Relaxed structures from a DFT study of Hf(CH3NCH2)(N(CH3)2)2Cp adsorbed on Si-terminated HfSi(210) (axes b < c < a)

They can include metastable forms and reference structures, such as a clean host or a free molecule. Learned potentials proposed many of the starting structures, and made any amorphous part.

A slab (C11H22Hf49N3Si48), relaxed in rev-vdW-DF2 with the first 40 atoms held:
133
Lattice="14.6273 0 0 -0.3528 14.6231 0 0 0 25" pbc="T T F"
Si 0.354 1.42 6
Si 6.852 2.216 6
Si 11.236 5.076 6
Si 3.107 5.872 6
Si 7.491 8.732 6
Si 13.99 9.527 6
Si 3.746 12.387 6
Si 10.244 13.183 6
Hf 12.425 0.544 6.156
Hf 2.293 3.295 6.156
Hf 8.68 4.2 6.156
Hf 13.176 6.951 6.156
Hf 4.935 7.856 6.156
Hf 9.431 10.607 6.156
Hf 1.19 11.512 6.156
Hf 5.686 14.262 6.156
Hf 9.094 0.878 6.669
Hf 13.59 3.629 6.669
Hf 5.349 4.534 6.669
Hf 9.845 7.285 6.669
Hf 1.604 8.19 6.669
Hf 6.1 10.94 6.669
Hf 12.486 11.846 6.669
Hf 2.355 14.596 6.669
Si 4.535 1.957 6.825
Si 11.034 2.753 6.825
Si 0.79 5.613 6.825
Si 7.289 6.409 6.825
Si 11.673 9.269 6.825
Si 3.543 10.065 6.825
Si 7.928 12.925 6.825
Si -0.201 13.721 6.825
Si 4.901 0.217 8.543
Si 9.285 3.077 8.543
Si 1.156 3.873 8.543
Si 5.54 6.732 8.543
Si 12.038 7.528 8.543
Si 1.795 10.388 8.543
Si 8.293 11.184 8.543
Si 12.677 14.044 8.543
Hf 11.248 4.942 8.726
Hf 0.354 1.287 8.756
Hf 6.715 2.215 8.758
Hf 2.966 5.872 8.764
Hf 7.482 8.598 8.759
Hf 13.852 9.525 8.753
Hf 3.748 12.249 8.76
Hf 10.114 13.173 8.755
Hf 11.66 1.619 9.244
Hf 3.39 2.558 9.246
Hf 7.897 5.274 9.222
Hf 14.278 6.211 9.245
Hf 10.53 9.875 9.224
Hf 0.428 12.586 9.236
Hf 6.776 13.523 9.238
Si 9.052 0.788 9.334
Si 13.512 3.585 9.344
Hf 4.175 8.934 9.258
Si 2.274 14.556 9.348
Si 5.301 4.452 9.353
Si 9.735 7.25 9.398
Si 1.566 8.117 9.353
Si 6.022 10.897 9.356
Si 12.468 11.757 9.407
Hf 4.804 0.23 11.185
Hf 9.287 2.945 11.18
Hf 1.068 3.893 11.185
Si 10.058 5.473 11.17
Hf 5.575 6.644 11.193
Hf 1.81 10.303 11.191
Hf 8.192 11.236 11.169
Hf 12.711 13.983 11.187
Hf 11.881 7.527 11.254
Si -0.144 8.397 11.307
Si 10.784 12.149 11.321
Si 7.362 1.085 11.355
Si 13.842 1.939 11.367
Si 3.64 4.753 11.372
Si 6.402 9.22 11.407
Si 2.611 12.889 11.361
Hf 1.502 0.607 11.616
Hf 5.997 3.339 11.62
Hf 12.377 4.249 11.594
Hf 2.251 7.004 11.624
Hf 4.893 11.556 11.626
Hf 9.376 14.344 11.614
Hf 8.765 7.882 11.855
Si 10.512 9.89 11.904
Hf 13.098 10.651 11.911
Si 7.791 5.262 12.038
Si 0.306 12.628 12.028
Si 6.781 13.402 12.044
Si 11.522 1.644 12.071
Si 3.411 2.419 12.063
Si 14.278 6.074 12.058
Si 4.042 8.953 12.069
C 10.626 7.244 13.364
H 11.623 7.797 13.538
H 8.24 11.603 13.645
H 10.781 6.226 13.75
N 9.494 7.885 14.003
H 13.91 8.591 14.238
N 12.908 10.489 14.182
H 0.354 10.005 14.406
C 8.778 11.289 14.541
H 12.485 12.572 14.475
H 10.421 12.795 14.647
H 8.735 6.019 14.696
Hf 10.738 9.618 14.699
C 13.988 9.596 14.675
H 14.176 12.111 14.745
C 13.129 11.78 14.878
H 12.53 6.96 15.001
C 8.85 7.057 15.048
C 9.897 11.955 15.097
H 7.844 7.448 15.254
H 7.537 9.593 15.267
C 8.369 10.272 15.43
H 13.941 9.505 15.776
H 9.436 7.064 15.983
C 12.318 7.205 16.047
H 12.949 11.681 15.966
N 11.617 8.48 16.224
C 10.174 11.353 16.354
H 11.735 6.366 16.48
H 13.292 7.223 16.573
C 9.225 10.308 16.557
H 10.956 11.658 17.044
H 9.159 9.652 17.419
C 11.658 8.756 17.659
H 11.253 9.736 17.92
H 12.703 8.726 18.025
H 11.101 7.988 18.235

A slab (C11H22Hf49N3Si48), relaxed in rev-vdW-DF2 with the first 40 atoms held:
133
Lattice="14.6273 0 0 -0.3528 14.6231 0 0 0 25" pbc="T T F"
Si 0.354 1.42 6
Si 6.852 2.216 6
Si 11.236 5.076 6
Si 3.107 5.872 6
Si 7.491 8.732 6
Si 13.99 9.527 6
Si 3.746 12.387 6
Si 10.244 13.183 6
Hf 12.425 0.544 6.156
Hf 2.293 3.295 6.156
Hf 8.68 4.2 6.156
Hf 13.176 6.951 6.156
Hf 4.935 7.856 6.156
Hf 9.431 10.607 6.156
Hf 1.19 11.512 6.156
Hf 5.686 14.262 6.156
Hf 9.094 0.878 6.669
Hf 13.59 3.629 6.669
Hf 5.349 4.534 6.669
Hf 9.845 7.285 6.669
Hf 1.604 8.19 6.669
Hf 6.1 10.94 6.669
Hf 12.486 11.846 6.669
Hf 2.355 14.596 6.669
Si 4.535 1.957 6.825
Si 11.034 2.753 6.825
Si 0.79 5.613 6.825
Si 7.289 6.409 6.825
Si 11.673 9.269 6.825
Si 3.543 10.065 6.825
Si 7.928 12.925 6.825
Si -0.201 13.721 6.825
Si 4.901 0.217 8.543
Si 9.285 3.077 8.543
Si 1.156 3.873 8.543
Si 5.54 6.732 8.543
Si 12.038 7.528 8.543
Si 1.795 10.388 8.543
Si 8.293 11.184 8.543
Si 12.677 14.044 8.543
Hf 0.367 1.285 8.768
Hf 6.72 2.206 8.752
Hf 11.232 4.942 8.751
Hf 2.98 5.851 8.766
Hf 7.489 8.599 8.757
Hf 13.858 9.522 8.763
Hf 3.738 12.257 8.767
Hf 10.109 13.178 8.765
Hf 11.638 1.624 9.22
Hf 3.4 2.551 9.236
Hf 7.919 5.276 9.234
Hf 14.271 6.213 9.244
Hf 4.171 8.932 9.246
Hf 10.532 9.866 9.246
Hf 6.784 13.526 9.231
Si 13.504 3.592 9.329
Si 9.763 7.247 9.347
Si 1.57 8.098 9.347
Si 6.02 10.9 9.344
Hf 0.42 12.596 9.252
Si 9.052 0.797 9.353
Si 5.333 4.439 9.409
Si 12.446 11.763 9.352
Si 2.267 14.557 9.421
Hf 4.831 0.183 11.196
Si 13.738 1.904 11.188
Hf 9.294 2.997 11.186
Hf 1.053 3.805 11.248
Hf 5.553 6.655 11.186
Hf 11.955 7.536 11.183
Hf 1.804 10.304 11.189
Hf 8.218 11.171 11.178
Hf 12.679 13.949 11.186
Si 3.641 4.768 11.321
Si 10.093 5.586 11.348
Si 7.38 1.085 11.358
Si -0.103 8.388 11.367
Si 6.344 9.233 11.364
Si 10.777 12.044 11.372
Si 2.592 12.894 11.361
Hf 12.366 4.258 11.594
Hf 2.255 6.998 11.621
Hf 8.641 7.918 11.617
Hf 13.149 10.651 11.62
Hf 4.89 11.555 11.606
Hf 9.405 14.302 11.615
Hf 1.44 0.698 11.849
Si 3.476 2.432 11.891
Hf 5.993 3.335 11.907
Si 7.795 5.325 12.027
Si 6.851 13.348 11.997
Si 11.503 1.656 12.065
Si 14.3 6.045 12.055
Si 4.024 8.954 12.069
Si 10.564 9.715 12.066
Si 0.279 12.617 12.079
C 0.762 2.469 13.352
H 4.637 13.751 13.409
H 1.131 3.52 13.486
H 14.346 2.459 13.695
N 1.53 1.439 14.014
H 4.342 5.041 14.143
N 5.679 3.366 14.157
H 7.49 2.242 14.392
H 6.043 5.457 14.429
C 4.384 14.239 14.361
H 2.402 4.358 14.55
Hf 3.774 1.893 14.554
C 5.26 4.704 14.643
H 14.291 0.679 14.727
H 2.298 13.563 14.685
H 7.625 3.963 14.781
H 6.675 0.546 14.912
C 6.958 3.085 14.853
C 0.697 0.829 15.082
C 3.168 14.089 15.069
C 5.649 0.323 15.178
H 0.728 14.474 15.386
C 2.318 4.213 15.641
H 5.088 4.685 15.735
H 6.799 2.868 15.928
H 1.24 4.112 15.881
H 0.671 1.489 15.968
N 3.085 3.06 16.099
H 2.684 5.149 16.107
C 3.669 0.107 16.322
C 4.989 0.644 16.386
H 2.907 0.185 17.093
H 5.419 1.2 17.215
C 3.077 3.037 17.549
H 2.042 2.985 17.944
H 3.635 2.186 17.951
H 3.527 3.962 17.96

A slab (C11H22Hf49N3Si48), relaxed in rev-vdW-DF2 with the first 40 atoms held:
133
Lattice="14.6273 0 0 -0.3528 14.6231 0 0 0 25" pbc="T T F"
Si 0.354 1.42 6
Si 6.852 2.216 6
Si 11.236 5.076 6
Si 3.107 5.872 6
Si 7.491 8.732 6
Si 13.99 9.527 6
Si 3.746 12.387 6
Si 10.244 13.183 6
Hf 12.425 0.544 6.156
Hf 2.293 3.295 6.156
Hf 8.68 4.2 6.156
Hf 13.176 6.951 6.156
Hf 4.935 7.856 6.156
Hf 9.431 10.607 6.156
Hf 1.19 11.512 6.156
Hf 5.686 14.262 6.156
Hf 9.094 0.878 6.669
Hf 13.59 3.629 6.669
Hf 5.349 4.534 6.669
Hf 9.845 7.285 6.669
Hf 1.604 8.19 6.669
Hf 6.1 10.94 6.669
Hf 12.486 11.846 6.669
Hf 2.355 14.596 6.669
Si 4.535 1.957 6.825
Si 11.034 2.753 6.825
Si 0.79 5.613 6.825
Si 7.289 6.409 6.825
Si 11.673 9.269 6.825
Si 3.543 10.065 6.825
Si 7.928 12.925 6.825
Si -0.201 13.721 6.825
Si 4.901 0.217 8.543
Si 9.285 3.077 8.543
Si 1.156 3.873 8.543
Si 5.54 6.732 8.543
Si 12.038 7.528 8.543
Si 1.795 10.388 8.543
Si 8.293 11.184 8.543
Si 12.677 14.044 8.543
Hf 0.353 1.283 8.748
Hf 11.242 4.933 8.747
Hf 2.972 5.888 8.712
Hf 6.724 2.205 8.751
Hf 7.488 8.592 8.767
Hf 13.853 9.529 8.754
Hf 3.737 12.257 8.77
Hf 10.106 13.18 8.764
Hf 11.667 1.621 9.247
Hf 3.383 2.548 9.206
Hf 7.923 5.274 9.25
Hf 14.27 6.21 9.245
Hf 4.163 8.94 9.246
Hf 10.528 9.866 9.245
Hf 0.421 12.593 9.237
Hf 6.782 13.531 9.243
Si 13.508 3.586 9.344
Si 9.769 7.244 9.34
Si 1.557 8.111 9.336
Si 6.019 10.9 9.349
Si 12.442 11.764 9.349
Si 9.056 0.801 9.358
Si 5.325 4.436 9.382
Si 2.256 14.558 9.42
Si 3.555 4.761 11.146
Hf 4.824 0.222 11.184
Hf 9.316 2.995 11.194
Hf 1.027 3.898 11.174
Hf 11.966 7.557 11.182
Hf 1.813 10.299 11.181
Hf 8.2 11.181 11.185
Hf 12.689 13.941 11.184
Si 13.852 1.896 11.327
Si 10.159 5.59 11.312
Hf 5.557 6.569 11.3
Si 7.368 1.127 11.376
Si -0.1 8.401 11.361
Si 6.339 9.204 11.37
Si 10.766 12.052 11.374
Si 2.613 12.891 11.366
Hf 12.405 4.239 11.623
Hf 2.242 7 11.583
Hf 8.654 7.907 11.616
Hf 13.135 10.646 11.614
Hf 4.897 11.557 11.623
Hf 9.393 14.311 11.63
Hf 5.967 3.437 11.818
Hf 1.526 0.602 11.935
Si 3.39 2.47 11.879
Si 7.942 5.306 12.035
Si 0.28 12.574 12.028
Si 6.815 13.384 12.038
Si 11.53 1.638 12.062
Si 14.291 6.075 12.073
Si 4.025 8.933 12.069
Si 10.555 9.724 12.067
C 5.383 5.081 13.548
H 4.371 5.5 13.622
H 5.379 0.701 13.754
N 5.483 3.699 14.012
H 6.103 5.736 14.062
N 1.757 0.666 14.158
H 14.499 1.691 14.193
H 2.124 5.368 14.295
H 2.865 13.746 14.363
H 14.054 14.572 14.525
Hf 3.529 2.522 14.588
C 0.388 0.858 14.691
H 7.458 4.137 14.695
H 1.196 13.226 14.661
C 5.449 0.37 14.815
H 4.845 13.916 14.848
C 1.911 14.06 14.803
C 6.577 3.55 15.001
H 6.523 0.466 15.074
H 6.886 2.501 15.078
H 0.524 3.393 15.068
C 2.337 4.678 15.11
C 1.487 3.619 15.512
N 4.594 1.169 15.671
H 0.395 1.047 15.781
H 4.318 5.354 15.899
H 2.047 14.207 15.891
H 6.256 3.897 16.002
C 3.479 4.667 15.951
C 2.11 2.943 16.596
C 3.337 3.604 16.87
C 4.721 0.729 17.046
H 1.715 2.081 17.129
H 4.235 14.255 17.116
H 5.728 0.958 17.45
H 4.056 3.343 17.641
H 3.973 1.197 17.696

A slab (C11H22Hf49N3Si48), relaxed in rev-vdW-DF2 with the first 40 atoms held:
133
Lattice="14.6273 0 0 -0.3528 14.6231 0 0 0 25" pbc="T T F"
Si 0.354 1.42 6
Si 6.852 2.216 6
Si 11.236 5.076 6
Si 3.107 5.872 6
Si 7.491 8.732 6
Si 13.99 9.527 6
Si 3.746 12.387 6
Si 10.244 13.183 6
Hf 12.425 0.544 6.156
Hf 2.293 3.295 6.156
Hf 8.68 4.2 6.156
Hf 13.176 6.951 6.156
Hf 4.935 7.856 6.156
Hf 9.431 10.607 6.156
Hf 1.19 11.512 6.156
Hf 5.686 14.262 6.156
Hf 9.094 0.878 6.669
Hf 13.59 3.629 6.669
Hf 5.349 4.534 6.669
Hf 9.845 7.285 6.669
Hf 1.604 8.19 6.669
Hf 6.1 10.94 6.669
Hf 12.486 11.846 6.669
Hf 2.355 14.596 6.669
Si 4.535 1.957 6.825
Si 11.034 2.753 6.825
Si 0.79 5.613 6.825
Si 7.289 6.409 6.825
Si 11.673 9.269 6.825
Si 3.543 10.065 6.825
Si 7.928 12.925 6.825
Si -0.201 13.721 6.825
Si 4.901 0.217 8.543
Si 9.285 3.077 8.543
Si 1.156 3.873 8.543
Si 5.54 6.732 8.543
Si 12.038 7.528 8.543
Si 1.795 10.388 8.543
Si 8.293 11.184 8.543
Si 12.677 14.044 8.543
Hf 11.248 4.942 8.725
Hf 0.355 1.287 8.756
Hf 6.716 2.214 8.759
Hf 2.966 5.872 8.764
Hf 7.482 8.598 8.758
Hf 13.852 9.525 8.753
Hf 3.749 12.249 8.76
Hf 10.114 13.172 8.756
Hf 11.66 1.619 9.244
Hf 3.39 2.558 9.246
Hf 7.897 5.274 9.22
Hf 14.278 6.211 9.245
Hf 10.531 9.875 9.227
Hf 0.428 12.586 9.235
Hf 6.776 13.522 9.239
Si 9.052 0.788 9.334
Si 13.512 3.584 9.343
Hf 4.175 8.934 9.258
Si 2.274 14.556 9.348
Si 5.301 4.452 9.353
Si 9.735 7.25 9.397
Si 1.566 8.116 9.353
Si 6.023 10.896 9.356
Si 12.469 11.756 9.408
Hf 4.805 0.229 11.186
Hf 9.287 2.943 11.18
Hf 1.068 3.893 11.185
Si 10.056 5.472 11.165
Hf 5.575 6.643 11.193
Hf 1.812 10.302 11.191
Hf 8.192 11.237 11.168
Hf 12.712 13.983 11.187
Hf 11.883 7.527 11.251
Si -0.142 8.396 11.307
Si 10.785 12.149 11.324
Si 7.362 1.084 11.357
Si 13.842 1.938 11.367
Si 3.641 4.752 11.372
Si 6.404 9.219 11.408
Si 2.613 12.888 11.361
Hf 1.502 0.606 11.616
Hf 5.997 3.337 11.619
Hf 12.377 4.248 11.594
Hf 2.252 7.003 11.624
Hf 4.894 11.554 11.627
Hf 9.377 14.343 11.614
Hf 8.767 7.879 11.855
Si 10.51 9.892 11.915
Hf 13.1 10.649 11.913
Si 7.791 5.26 12.035
Si 0.307 12.628 12.027
Si 6.783 13.399 12.048
Si 11.523 1.643 12.071
Si 3.411 2.418 12.063
Si 14.278 6.073 12.057
Si 4.043 8.952 12.069
C 10.638 7.226 13.353
H 11.633 7.789 13.522
H 10.808 6.211 13.742
H 8.392 11.701 13.707
N 9.506 7.859 13.996
H 13.992 8.623 14.238
N 12.934 10.488 14.183
H 0.389 10.068 14.427
H 12.493 12.572 14.424
C 8.863 11.309 14.609
H 8.714 5.998 14.668
Hf 10.772 9.576 14.708
C 14.034 9.625 14.684
H 14.175 12.125 14.757
H 12.688 7.001 14.891
C 13.127 11.792 14.865
H 10.522 12.767 14.91
C 8.877 7.022 15.044
H 7.562 9.587 15.141
H 7.895 7.439 15.303
C 9.971 11.9 15.263
C 8.398 10.234 15.397
H 13.979 9.525 15.784
C 12.432 7.162 15.944
H 12.911 11.715 15.948
H 9.503 6.983 15.952
N 11.665 8.389 16.188
H 11.876 6.269 16.296
H 13.387 7.185 16.503
C 10.189 11.19 16.473
C 9.21 10.156 16.553
H 10.951 11.419 17.213
H 9.098 9.43 17.354
C 11.637 8.544 17.642
H 12.667 8.551 18.047
H 11.153 9.466 17.968
H 11.115 7.693 18.127

A slab (C11H22Hf49N3Si48), relaxed in rev-vdW-DF2 with the first 40 atoms held:
133
Lattice="14.6273 0 0 -0.3528 14.6231 0 0 0 25" pbc="T T F"
Si 0.354 1.42 6
Si 6.852 2.216 6
Si 11.236 5.076 6
Si 3.107 5.872 6
Si 7.491 8.732 6
Si 13.99 9.527 6
Si 3.746 12.387 6
Si 10.244 13.183 6
Hf 12.425 0.544 6.156
Hf 2.293 3.295 6.156
Hf 8.68 4.2 6.156
Hf 13.176 6.951 6.156
Hf 4.935 7.856 6.156
Hf 9.431 10.607 6.156
Hf 1.19 11.512 6.156
Hf 5.686 14.262 6.156
Hf 9.094 0.878 6.669
Hf 13.59 3.629 6.669
Hf 5.349 4.534 6.669
Hf 9.845 7.285 6.669
Hf 1.604 8.19 6.669
Hf 6.1 10.94 6.669
Hf 12.486 11.846 6.669
Hf 2.355 14.596 6.669
Si 4.535 1.957 6.825
Si 11.034 2.753 6.825
Si 0.79 5.613 6.825
Si 7.289 6.409 6.825
Si 11.673 9.269 6.825
Si 3.543 10.065 6.825
Si 7.928 12.925 6.825
Si -0.201 13.721 6.825
Si 4.901 0.217 8.543
Si 9.285 3.077 8.543
Si 1.156 3.873 8.543
Si 5.54 6.732 8.543
Si 12.038 7.528 8.543
Si 1.795 10.388 8.543
Si 8.293 11.184 8.543
Si 12.677 14.044 8.543
Hf 6.719 2.211 8.749
Hf 3.745 12.256 8.742
Hf 0.351 1.283 8.767
Hf 11.232 4.944 8.763
Hf 2.97 5.88 8.771
Hf 7.471 8.605 8.774
Hf 13.86 9.515 8.772
Hf 10.112 13.178 8.757
Hf 11.658 1.626 9.247
Hf 3.39 2.532 9.22
Hf 7.914 5.277 9.245
Hf 14.274 6.208 9.246
Hf 4.17 8.947 9.237
Hf 10.525 9.867 9.247
Hf 0.422 12.587 9.239
Hf 6.779 13.53 9.23
Si 9.058 0.797 9.346
Si 5.308 4.45 9.331
Si 9.753 7.248 9.346
Si 13.508 3.586 9.351
Si 1.565 8.101 9.411
Si 6.008 10.926 9.415
Si 12.447 11.762 9.35
Si 2.272 14.551 9.353
Hf 4.82 0.23 11.183
Hf 9.294 2.996 11.184
Hf 1.055 3.871 11.181
Si 3.614 4.65 11.201
Hf 11.953 7.538 11.189
Hf 1.761 10.324 11.161
Hf 8.214 11.201 11.192
Hf 12.681 13.96 11.186
Si 7.389 1.09 11.347
Hf 5.464 6.63 11.255
Si 2.598 12.891 11.294
Si 13.83 1.922 11.374
Si 10.084 5.585 11.368
Si -0.102 8.394 11.38
Si 6.37 9.254 11.363
Si 10.777 12.051 11.367
Hf 1.489 0.6 11.619
Hf 6 3.33 11.594
Hf 12.376 4.259 11.619
Hf 8.637 7.911 11.618
Hf 13.139 10.65 11.623
Hf 9.402 14.313 11.614
Hf 2.342 6.958 11.82
Si 4.032 9.032 11.905
Hf 4.861 11.575 11.922
Si 0.272 12.618 12.044
Si 6.831 13.408 12.009
Si 11.507 1.652 12.065
Si 3.42 2.402 12.063
Si 7.744 5.305 12.051
Si 14.297 6.068 12.065
Si 10.55 9.726 12.069
C 4.006 6.231 13.37
H 5.093 6.481 13.498
H 3.882 5.199 13.728
H 1.511 9.515 13.809
N 3.078 7.141 14.004
H 2.416 11.902 14.112
N 4.525 11.508 14.178
H 3.428 13.34 14.324
H 6.826 7.547 14.379
H 1.853 5.493 14.608
H 6.619 11.801 14.556
C 3.325 12.272 14.6
Hf 4.057 9.143 14.671
H 5.625 13.254 14.704
C 1.244 9.729 14.868
H 0.797 10.742 14.895
C 5.644 12.166 14.897
C 2.223 6.455 15.001
H 0.451 8.998 15.125
H 1.351 7.076 15.238
C 6.25 7.982 15.194
H 7.045 10.052 15.29
C 6.353 9.31 15.669
N 2.4 9.615 15.741
H 3.19 12.216 15.698
H 2.772 6.253 15.939
H 4.964 6.28 15.857
C 5.27 7.316 15.973
H 5.563 12.024 15.991
C 5.428 9.47 16.738
C 4.767 8.228 16.927
C 2.03 9.906 17.111
H 1.521 10.887 17.176
H 5.266 10.375 17.318
H 1.324 9.15 17.508
H 3.998 8.011 17.663
H 2.907 9.941 17.768
